MoO<sub>2</sub> adlayer on the Mo(321) surface, 1.11 nm² cell by rev-vdW-DF2 (remark: not checked against measurements; lies above a mixture of thinner and denser layers in rev-vdW-DF2) → average adsorption energy per adsorbate at a coverage of 6.3 nm⁻² (negative if bound) -7.04 eV
adlayer of vtms on Al/Cu-terminated η2-CuAl(001) (axes b < c < a), 1.23 nm² cell, vtms: vinyltrimethylsilane, SiC5H12 by optB88-vdW//rev-vdW-DF2 (remark: not checked against measurements; the surface itself rearranges; a forced packing, past saturation) → average adsorption energy per adsorbate at a coverage of 4.1 nm⁻² (negative if bound) -0.33 eV